Calculations on TaW6Ir in P4/nmm, tetragonal with r2SCAN yield a ΔH_f of -0.10 eV/atom.

Calculations on CaSn2Te3 in Cmmm, orthorhombic with r2SCAN yield a ΔH_f of -0.73 eV/atom.

Calculations on Hf2V2C3As in P63/mmc, hexagonal with PBEsol yield a ΔH_f of -0.76 eV/atom.

Calculations on Ti3ReAl2 in P-3m1, trigonal with r2SCAN yield a ΔH_f of -0.47 eV/atom.

Calculations on La4IrIn12 in Im-3m, cubic with r2SCAN yield a ΔH_f of -0.60 eV/atom.

With HSE06, we obtain for Tl2Ta4O11 in R-3c, rhombohedral a ΔH_f of -2.56 eV/atom.

With r2SCAN, we obtain for K7Cu5Au24 in Immm a ΔH_f of -0.23 eV/atom.

With r2SCANh, we obtain for Ag15CuNbP15N32 in I-4, tetragonal a ΔH_f of -0.20 eV/atom.

With r2SCAN+rVV10, we obtain for BaY2Hf4Se12 in C2/m, monoclinic (no spin) a ΔH_f of -1.79 eV/atom.

Calculations on Li3Ba3CaLuHfO9 in C2221 with r2SCAN yield a ΔH_f of -3.01 eV/atom.

Calculations on Ag31Au(SO4)8Te8 in R3, rhombohedral with r2SCANh yield a ΔH_f of -0.77 eV/atom.

Calculations on LiRhAl2 in P-3m1, trigonal with r2SCAN yield a ΔH_f of -0.64 eV/atom.

With r2SCAN, we obtain for Au3Zn in I4/mmm, tetragonal a ΔH_f of -0.13 eV/atom.

Calculations on beta-Mg2P2O7 in C2/m, monoclinic (no spin) with r2SCAN+U yield a ΔH_f of -2.86 eV/atom.

With r2SCAN+D4, we obtain for LaGaC6 in P6/mmm, hexagonal a ΔH_f of -0.23 eV/atom.

With r2SCAN, we obtain for Nb5Cu4Si4 in I4/m, tetragonal a ΔH_f of -0.54 eV/atom.